First-principles data

ZrTi5O8 (Cmmm) was studied in r2SCAN, where its lattice constant a equals 5.922 Å, its lattice constant b equals 8.312 Å, its lattice constant c equals 5.907 Å, its density equals 5.238 g/cm³ and its mean distance to the nearest neighbour equals 2.072 Å.
Within r²SCAN+rVV10, Ca2CoI6 (P-31m) (at 1 GPa) is found to have a lattice constant a of 7.426 Å, a lattice constant c of 6.722 Å, a density of 4.659 g/cm³, a mean distance to the nearest neighbour of 2.895 Å and a mean distance from the Co site to its 6 nearest neighbours of 2.841 Å.
Within PBEsol, rutile vanadium dioxide (P4_2/mnm) (↑↑ spin arrangement) is found to have a lattice constant a of 4.540 Å, a lattice constant c of 2.806 Å, a density of 4.762 g/cm³ and a mean distance to the nearest neighbour of 1.907 Å. Measurements on VO2 (rutile type, P42/mnm) find a = 4.551, c = 2.851 Å. Measurements on VO2 (tetragonal, P42/mnm) find a density of 4.65 g/cm³ (theoretical density).
Within r²SCAN+D3(BJ), Pt2SnSe6 (C2/m) is found to have a lattice constant a of 11.80 Å, a lattice constant b of 3.746 Å, a lattice constant c of 10.36 Å, a density of 7.763 g/cm³, a mean distance to the nearest neighbour of 2.529 Å and a β of the conventional cell of 113.4 °.
Within r2SCAN, Hf3B2 (P4/mbm) is found to have a lattice constant a of 6.452 Å, a lattice constant c of 3.492 Å, a density of 12.73 g/cm³ and a mean distance to the nearest neighbour of 2.279 Å.
Within r2SCAN, CaB4O7 (Cmcm) is found to have a lattice constant a of 11.04 Å, a lattice constant b of 6.921 Å, a lattice constant c of 5.212 Å, a density of 3.258 g/cm³, a mean distance to the nearest neighbour of 1.522 Å and a shortest distance from B to its first shell of neighbours of 1.412 Å.
Sn2Ag5Cu (Pm) (-0.5% strain applied along the [001] axis) was studied in r2SCAN, where its lattice constant a equals 5.113 Å, its lattice constant b equals 4.752 Å, its lattice constant c equals 5.947 Å, its density equals 9.656 g/cm³, its mean distance to the nearest neighbour equals 2.882 Å and its shortest distance from Ag to its first shell of neighbours equals 2.837 Å.
Within r2SCAN, Si6CSn4Ge (P1) is found to have a lattice constant a of 5.633 Å, a lattice constant b of 6.892 Å, a lattice constant c of 8.019 Å, a density of 4.481 g/cm³, a mean distance to the nearest neighbour of 2.280 Å and a shortest distance from Si to its first shell of neighbours of 1.968 Å.
Within r2SCAN, In2Al3As2Sb3 (Cm) is found to have a lattice constant a of 14.35 Å, a lattice constant b of 4.353 Å, a lattice constant c of 10.62 Å, a density of 4.739 g/cm³, a mean distance to the nearest neighbour of 2.561 Å and a β of the conventional cell of 119.2 °.
FeRuPt4Ni4 (P4mm) (+1.5% biaxial strain in the (110) plane) was studied in PBEsol, where its lattice constant a equals 2.675 Å, its lattice constant c equals 18.08 Å, its density equals 15.05 g/cm³, its mean distance to the nearest neighbour equals 2.571 Å, its shortest distance from Ru to its first shell of neighbours equals 2.675 Å and its longest distance from Ru to its first shell of neighbours equals 2.721 Å.
WO3 (Pbcn) (-3% biaxial strain in the (001) plane) was studied in HSE06, where its lattice constant a equals 7.323 Å, its lattice constant b equals 7.496 Å, its lattice constant c equals 7.798 Å, its density equals 7.195 g/cm³, its mean distance to the nearest neighbour equals 1.783 Å and its shortest distance from W to its first shell of neighbours equals 1.743 Å. In the lab, unstrained WO3 (rhombic, Pbcn) shows a density of 7.16 g/cm³.
Within r²SCAN+rVV10, ReMoTiSe6 (Cm) ((010)-plane biaxial strain: -1.2%) is found to have a lattice constant a of 15.97 Å, a lattice constant b of 3.351 Å, a lattice constant c of 7.409 Å, a density of 7.256 g/cm³, a mean distance to the nearest neighbour of 2.515 Å and a shortest distance from Re to its first shell of neighbours of 2.506 Å.